DFT (r2SCAN) run on BaAc₄NiS₄ (space group Cmcm, No. 63) finished: atomic volume = 29 Å³/atom
DFT (r2SCAN) run on SrMgSn₂O₆ (space group P4₂/nmc, No. 137) finished: atomic volume = 12 Å³/atom